| crystal | space group | case | functional | remark | calculated minimum direct band gap [eV] |
|---|---|---|---|---|---|
| Al2NP | R3m | at 2 GPa | LC-ωPBE | doubtful | 5.315 |
| rhombohedral NaNCO | R3m | at a pressure of 12 GPa | HSE06@PBE | - | 6.364 |
| tetragonal Pb₂Mg₂SSe₃ | P4mm | at a pressure of 4.5 GPa | M06-HF | - | 5.892 |
| rhombohedral Mg₂Cd₃S₂Te₃ | R3m | - | DFT-HSE06 | - | 1.325 |